First-principles data

Formula; Space group; Theory; Remark; Heat of formation [eV atom⁻¹]
Bi3AsS6; Cmc21; DFT (LDA); doubtful: it includes the strain energy of another functional's geometry; -0.31
CoNi3Pd; No. 160; DFT (LDA); doubtful: it includes the strain energy of another functional's geometry; 0.11
Ge2NSc2Y2; No. 139; PET-OMAD-S (machine-learned potential); -; -1.31
Mg4Zr5; No. 139; PET-OMat-S (machine-learned potential); -; 0.05